Mn at the Cu(111)/B1-TaN(111) CSL interface (Ta termination), most favorable segregation site, 1 solute per 0.72 nm², supercell with 13:9 surface cells, rotation angle 13.9°, in-plane strains in TaN of -2.3% and -2.3% / r2SCAN meta-GGA (remark: an idealized interface, with no sites tried inside the TaN; the partner has distorted) / smallest Mn-Cu spacing around the Mn solute 2.48 Å / net Bader charge of the Mn solute 0.70 e / m_Hirshfeld of the Mn solute 3.90 μB / Voronoi volume of the Mn solute 12.2 Å^3